Ta8NiPt3 (P422) was studied in PET-OMat-S (machine-learned potential), where its transverse speed of sound in a polycrystal equals 2.340 km/s and its elastic Debye temperature equals 302.0 K.
monoclinic Zr4Pd3PtGe4 (Pm) was studied in MACE-MPA-0 (machine-learned potential), where its transverse speed of sound in a polycrystal equals 2.856 km/s and its elastic Debye temperature equals 366.3 K.
monoclinic Ti2VNb2Cr2 (C2/m) was studied in MACE-MPA-0 (machine-learned potential), where its transverse speed of sound in a polycrystal equals 1.997 km/s and its elastic Debye temperature equals 271.9 K.
Within SevenNet-l3i5 (machine-learned potential), MgZn5Ge3O12 (P1) is found to have a transverse speed of sound in a polycrystal of 2.601 km/s and an elastic Debye temperature of 363.4 K.